Computed values

formula; system; functional; remark; average N–Ni ICOHP of added N bonded to 4 Ni [eV]; mean ICOBI per N–Ni bond, added N with 4 Ni neighbors
initially bare Ni(100), after adsorbing 8.3 N per nm²; 0.96 nm² cell; r2SCAN+rVV10; "from a provisional projection; its electronic state is in doubt"; -3.65; 0.48